When monoclinic SnPb₂ZnSeTe₃ (Pm) is calculated with r²SCAN+rVV10 (remark: doubtful: it includes the strain energy of another functional's geometry), the E_mix (ref. Pb₃ZnSeTe₃ and Sn₃ZnSeTe₃, both Amm2) is -1.204 meV atom⁻¹.